At the BLYP level, MoPt4 (space group I4/m) (+1% biaxial strain in the (001) plane, other dimensions held) shows a calculated bandgap energy of 0.00 eV.
At the r2SCAN level, C3Si5 (space group R3m, No. 160) shows a calculated bandgap energy of 0.00 eV.
At the DD-RSH-CAM level, GaAl2P2N (space group Imm2) shows a calculated bandgap energy of 1.59 eV.
At the mBJ level, Zn2GeSiN4 (space group I-4, No. 82) (-3% biaxial strain in the (001) plane) shows a calculated bandgap energy of 3.71 eV.